At the PBEsol ΔSCF on r2SCAN+rVV10 geometries level, an I atom (bonded to 2 Ni of the surface) of reacted SiH2I2 (split into SiH2 (on Ni and Si), I (on Ni) and I (on Si)) on clean NiSi(010) (Pnma setting, b the shortest axis) (coverage = 0.89/nm2) (remark: its lab check passed, but had no case like this; the thin slab distorts; the surface is metastable, as it has a lower form; other products may be lower) shows a core-level I 3d5/2 binding energy (from the Fermi level, calibrated to one measured line) of 619.35 eV.